First-principles data

With WC, we obtain for the (11-20) surface of PbCdSeTe [R3m] (8.7 Å film) (remark: doubtful: it includes the strain energy of another functional's geometry) a surface energy of 0.29 J/m2.
Calculations on the Ni2In3 (10-10) surface [P-3m1, no. 164] (11.3 Å film) with DFT (LDA) yield a surface energy of 1.74 J/m2.
Calculations on the (110) facet of pretulite (scandium orthophosphate) (7.1 Å film) with PET-OMAD-S (machine-learned potential) yield a surface energy of 0.89 J/m2.
With DFT-r2SCAN, we obtain for the (11-20) surface of theta-TaN [P-6m2] (10.2 Å film) a surface energy of 3.45 J/m2.